At the DFT-r2SCAN level, NbCuGe₂ (P4/nmm, no. 129) shows a magnetic moment per atom of 0.00 Bohr magnetons per atom.
At the r2SCAN+U level, layered LiCrO2 (R-3m) shows a magnetic moment per atom of 0.00 Bohr magnetons per atom.
According to r2SCAN+rVV10, lithium oxychloride (Pm-3m, no. 221) has a magnetic moment per atom of 0.00 Bohr magnetons per atom.
At the vdW-DF-cx level, AcTe₃S (P4/nmm, no. 129) shows a magnetic moment per atom of 0.00 Bohr magnetons per atom.
According to DFT-r2SCAN, Ho₂MgZrAs₄ (P4/mmm, no. 123) (remark: 4f moments left out) has a magnetic moment per atom of 0.00 Bohr magnetons per atom.
According to vdW-DF3-opt2, TiIrP (F-43m, no. 216) has a magnetic moment per atom of 0.00 Bohr magnetons per atom.
At the DFT-PBEsol level, BaMg2RhH8 (Pmmm) shows a magnetic moment per atom of 0.00 Bohr magnetons per atom.
According to DFT-PBE, Cs₂ZnSb₄ (I-42d, no. 122) has a magnetic moment per atom of 0.00 Bohr magnetons per atom.
According to rev-vdW-DF2, GaReNCl₇ (Cm, no. 8) has a magnetic moment per atom of 0.00 Bohr magnetons per atom.
At the DFT-r2SCAN level, SrPd₂Cd₂ (I4/mmm, no. 139) shows a magnetic moment per atom of 0.00 Bohr magnetons per atom.
At the r2SCAN+rVV10 level, Sc₂CS (R-3m, no. 166) shows a magnetic moment per atom of 0.00 Bohr magnetons per atom.
According to DFT-r2SCAN, double perovskite Cs₂AgAsCl₆ has a magnetic moment per atom of 0.00 Bohr magnetons per atom.